Calculated properties

formula & symmetry & method & result \\
\hline
Ti6NbCo5 & Immm, No. 71 & r²SCAN & 3d orbital population per Ti atom (occupied states) 2.9; Ti 3d-band center vs. EF (occupied states) -2.00 eV; 4d orbital population per Nb atom (occupied states) 4.8; Nb 4d-band center vs. EF (occupied states) -1.59 eV; 3d orbital population per Co atom (occupied states) 7.8; Co 3d-band center vs. EF (occupied states) -2.39 eV \\
Y2Ni15Zn2 & R-3m, No. 166 & r²SCAN & mean Y Bader volume 14.0 Å³; mean Ni Bader volume 12.4 Å³; mean Zn Bader volume 11.6 Å³ \\
X2-scandium oxyorthosilicate & - & r²SCAN shifted to the HSE06 gap & photon energy hν at the 1 per micron onset of direct absorption 6.43 eV; calculated absorption threshold measured from the band-gap energy 0.01 eV; photon energy hν at the 10 per micron onset of direct absorption 6.77 eV; direct optical absorption coefficient α at λ = 589 nm 0.00 per μm; ideal solar cell efficiency for a 0.5 μm thick absorber with direct absorption only 0.0 % \\
Li2BaCaAs2 & P-3m1, No. 164 & r²SCAN shifted to the HSE06 gap & n∞ 2.82; ion-clamped dielectric constant 7.93; n(589 nm) 3.39; long-wavelength birefringence 0.200; birefringence at 589 nm 0.316; photon energy hν at the 1 per micron onset of direct absorption 1.63 eV \\
Sm2Rh3Ge5 & Ibam & r²SCAN & 5d orbital population per Sm atom (occupied states) 2.2; Sm 5d-band center vs. EF (occupied states) -2.71 eV; 4d orbital population per Rh atom (occupied states) 8.4; Rh 4d-band center vs. EF (occupied states) -2.97 eV; 4s orbital population per Ge atom (occupied states) 1.3; Ge 4s-band center vs. EF (occupied states) -9.10 eV \\
KFeTi2O6 & C2/c & r²SCAN+U & energy above the hull (EAH) 75 meV per atom; density 3.10 g/cm³ \\
Sr2AuAl6Si4 & R-3m, No. 166 & r²SCAN & avg. Im ε_inter for λ from 800 to 2500 nm 9.6 \\
NpFe & Fd-3m & r²SCAN & atomic volume 15.7 Å^3/atom \\